Calculated properties

Task: estimate the PBEsol ΔSCF on r²SCAN+rVV10 geometries result for a Zr atom (bonded to 4 Cl, and to O of the surface) of intact adsorbed ZrCl4 on low quartz SiO$_2$(10$\bar{1}$0) with 7.6 vicinal hydroxyls per nm² (surface concentration Γ = 0.76 nm⁻²) (remark: not checked against measurements; less sure for a transition metal in a compound).
Answer: Zr 3d5/2 chemical shift referenced to the zirconium atom bonded to 4 Cl in the free ZrCl$_4$ molecule -0.96 eV

Task: estimate the r²SCAN ΔSCF on r²SCAN+rVV10 geometries result for a Zr atom (in C7H10NZr; bonded to N and 6 C, and to 2 O of the surface) of the adsorbed product of the step O-Zr(C5H5)(NMe2)2* → O-Zr(C5H5)(NMeCH2)* + HNMe2 (earlier: ZrCp(NMe2)3 binds at O-H and loses NMe2 as HNMe2) on hydroxyl-covered monoclinic ZrO$_2$($\bar{1}$11) with a bridging OH density of 4.5 × 10¹⁴ cm⁻² (surface concentration Γ = 0.75 nm⁻²) (remark: its lab check passed, but had no case like this; the product may have lower forms; less sure for a transition metal in a compound).
Answer: Zr 3d5/2 relative binding energy (substrate line set to zero) -1.20 eV, Zr 3d5/2 BE shift from the substrate line (initial-state part only) -1.10 eV and core-hole screening contribution to the Zr 3d5/2 BE shift relative to the substrate signal -0.10 eV

Task: estimate the r²SCAN ΔSCF on r²SCAN+rVV10 geometries result for a Zr atom (in C6H18N3Zr; bonded to 3 N, and to N of the surface) of the adsorbed product of the step Zr(NMe2)4 → Zr(NMe2)3* + NMe2* on bare TiN(100) (coverage 0.86 per nm²) (remark: not checked against measurements; the program warned about the relaxation's electronic state; the product may have lower forms; less sure for a transition metal in a compound).
Answer: core-level Zr 3d5/2 binding-energy shift (relative to Zr bonded to 4 N in gaseous Zr(NMe2)4, after adding the adsorbate-free surface's work function) -2.46 eV, initial-state part of the Zr 3d5/2 shift (relative to Zr bonded to 4 N in gaseous Zr(NMe2)4, after adding the adsorbate-free surface's work function) 0.54 eV and final-state (screening) part of the Zr 3d5/2 shift (relative to Zr bonded to 4 N in gaseous Zr(NMe2)4, after adding the adsorbate-free surface's work function) -3.00 eV

Task: estimate the HSE06 ΔSCF on r²SCAN+rVV10 geometries result for a Zr atom (in Cl3Zr; bonded to 3 Cl, and to 2 O of the surface) of the adsorbed product of the step ZrCl4 → ZrCl3* + Cl* on bare, unpassivated ($\bar{1}$11) surface of the monoclinic polymorph of HfO$_2$ (surface concentration Γ = 0.76 nm⁻²) (remark: not checked against measurements; the product may have lower forms; less sure for a transition metal in a compound).
Answer: Zr 3d5/2 chemical shift referenced to the zirconium atom bonded to 4 Cl in the free ZrCl$_4$ molecule -1.70 eV